GeSi<sub>2</sub> (space group P-3m1, No. 164), -2% equibiaxial strain in (0001); DFT-r2SCAN (remark: without LO-TO splitting); highest-frequency Γ mode without LO–TO splitting: 511 cm^-1
Rb<sub>2</sub>Sn<sub>2</sub>O<sub>5</sub> (space group P4/mmm, No. 123), uniaxial strain ∥ [100]: +1.2%; DFT-PBEsol; electronic DOS in a window of about ±0.2 eV centered on the Fermi energy: 0.119 states/eV per atom; strain-induced change in total energy: -0.025 meV/atom; uniaxial stress (+ tensile, − compressive): 0.061 GPa
YAl2 (space group Fd-3m), +1% biaxial strain in the (001) plane, other dimensions held; DFT-r2SCAN; electronic DOS in a window of about ±0.2 eV centered on the Fermi energy: 0.529 states/eV per atom
Ga<sub>4</sub>As<sub>3</sub>Bi (space group Pmm2, No. 25); SevenNet-0 (machine-learned potential); mean atomic volume: 25.8 A^3/atom
KLaTi<sub>2</sub>O<sub>6</sub> (space group P4/mmm, No. 123), +3% biaxial strain in (100), no Poisson relaxation; DFT-PBE (remark: doubtful); average electron effective mass: 0.60 m_e
Ta<sub>3</sub>Hf<sub>2</sub>CrSb<sub>2</sub> (space group Pm, No. 6); SevenNet-0 (machine-learned potential); minimum optical phonon frequency ω<sub>min</sub> at the Γ point (imaginary modes negative): 79.62 cm^-1
CeHf<sub>3</sub>Si<sub>4</sub> (space group Pm, No. 6), uniaxial strain ∥ [100]: +0.5%; DFT-PBEsol; strain-induced change in total energy: 0.297 meV/atom; uniaxial stress (+ tensile, − compressive): 1.085 GPa
LaIn3 (space group Pm-3m); DFT-PBE; bulk modulus B: 50 GPa